Calculated properties

Calculations on a defect pair of sulfur on the carbon site and vanadium on the silicon site in 4H-carborundum in P6_3mc, No. 186 (4H polytype, charge +3, on the C site with 4 Si at 1.89 Å and the Si site with 4 C at 1.88 to 1.89 Å, atom: V with 4 C at 1.90 to 2.19 Å, 1 S at 2.47 Å and 3 Si at 2.58 to 2.59 Å, part of the defect) with PBEsol ΔSCF on r²SCAN geometries (remark: such values missed their lab check, which had only other elements; less sure, as charge may have moved towards the hole) yield a V 2p core-level binding-energy shift relative to vanadium (V) on the Si site at charge +1 of 0.72 eV.